First-principles data

With scalar-relativistic r2SCAN, we obtain for a two-atom system of uncharged Ga and Mo in free space (lowest electronic state found, positive if the Mo end is positive) a dipole moment function μ(R) at R = 2.2 Å of 1.10 D and a dipole moment function μ(R) at R = 2.4 Å of 1.25 D.
Calculations on gaseous BMe(OH) (name: hydroxo(methyl)boron) with ωB97M-V without VV10//ωB97X-D3(BJ) yield a μ$_{tot}$ of 0.61 D.